Simulation summary

Formula	Case	Theory	Remark	Result
C-for-O substitution in the TiN(001)/a-SiO2/TiN(001) stack (excess O: 1.7 nm⁻²)	2.7 Å from the electrode's outer plane at interface 1, at a site bonded to 2 Si + 1 Ti, 8.6×10¹³ per cm²	LAK	one site in one model; the defect moves or rebonds away from this site; includes another atom's leaving its site	Bader electrons gained by the electrode from the defect -1.00; Bader partial charge of C -2.90 e
interstitial H in a stack of monoclinic HfO2(001) sandwiched between TiN(111) electrodes	8.2 Å from the electrode's outer plane at interface 1, in the monoclinic HfO2, 6.3×10¹³ per cm²	LAK	one site in one model	Bader electrons gained by the electrode from the defect 0.03; Bader partial charge of H -0.57 e
an O vacancy in a stack of amorphous HfO2 between Ti3AlC(001) electrodes	1.8 Å from the electrode's outer plane at interface 1, at a site bonded to 1 Al + 2 Hf, 7.2×10¹³ per cm²	PBEsol	one site in one model	Bader electrons gained by the electrode from the defect 0.95
an O vacancy in a stack of amorphous Al2O3 between TiN(001) electrodes	3.8 Å from the electrode's outer plane at interface 1, in the amorphous Al2O3, at a site bonded to 3 Al, 8.6×10¹³ per cm²	r²SCAN	one site in one model; unstable Bader basins	Bader electrons gained by the electrode from the defect 0.04
an O vacancy in a stack of orthorhombic Hf0.5Zr0.5O2 between TiN(111) electrodes	1.4 Å from the electrode's outer plane at interface 2, at a site bonded to 2 Hf + 3 Ti, 6.3×10¹³ per cm²	HSE06	one site in one model; run without spin	Bader electrons gained by the electrode from the defect 0.72
oxygen vacancy defect in a monoclinic-phase ZrO2(010) capacitor with top and bottom TiN(001) electrodes and 5.5 more oxygen atoms per nm²	2.0 Å from the electrode's outer plane at interface 1, at a site bonded to 1 Ti + 2 Zr, 9.2×10¹³ per cm²	PBEsol	one site in one model; the defect moves or rebonds away from this site; includes another atom's leaving its site	Bader electrons gained by the electrode from the defect 1.03
N_O substitutional defect in an Mo(110)/amorphous Al2O3/Mo(110) metal-insulator-metal stack	1.1 Å from the electrode's outer plane at interface 1, at a site bonded to 1 Al + 3 Mo, 8.9×10¹³ per cm²	r²SCAN	one site in one model	Bader electrons gained by the electrode from the defect -0.26; nearest-neighbor distance of the N atom, to Al 1.84 angstrom; Bader partial charge of N -1.60 e
Al replacing Hf in the TaN(001)/m-HfO2(001)/TaN(001) MIM stack	3.2 Å from the electrode's outer plane at interface 1, in the monoclinic HfO2, at a site bonded to 1 N + 6 O, 7.5×10¹³ per cm²	r²SCAN	one site in one model; the defect moves or rebonds away from this site; includes another atom's leaving its site	Bader electrons gained by the electrode from the defect -0.54; nearest-neighbor distance of the Al atom, to O 1.79 angstrom; Bader partial charge of Al 1.74 e
C_O substitutional defect in an Pt(111)/amorphous HfO2/Pt(111) metal-insulator-metal stack	1.2 Å from the electrode's outer plane at interface 1, at a site bonded to 2 Hf + 1 Pt, 9.9×10¹³ per cm²	LAK	one site in one model; the defect moves or rebonds away from this site; includes another atom's leaving its site; run without spin	Bader electrons gained by the electrode from the defect 1.43; Bader partial charge of C 0.61 e
Al at Hf's lattice site in an m-HfO2(010) stack between W(110) electrodes	3.0 Å from the electrode's outer plane at interface 1, at a site bonded to 5 O, 9.4×10¹³ per cm²	r²SCAN	one site in one model	Bader electrons gained by the electrode from the defect -0.49; nearest-neighbor distance of the Al atom, to O 1.82 angstrom; Bader partial charge of Al 2.58 e
Cl_O substitutional defect in an Ru(0001)/amorphous Al2O3/Ru(0001) metal-insulator-metal stack	2.0 Å from the electrode's outer plane at interface 1, at a site bonded to 2 Al + 1 Ru, 10.5×10¹³ per cm²	HSE06	one site in one model; the defect moves or rebonds away from this site; run without spin	Bader electrons gained by the electrode from the defect 0.70; Bader partial charge of Cl -0.53 e
F_O in an amorphous-Al2O3 stack between W(110) electrodes carrying 6.2×10¹⁴ additional O per cm²	1.8 Å from the electrode's outer plane at interface 1, at a site bonded to 1 Al + 3 W, 8.8×10¹³ per cm²	LAK	one site in one model; the defect moves or rebonds away from this site; unstable Bader basins	Bader electrons gained by the electrode from the defect 0.51; Bader partial charge of F -0.87 e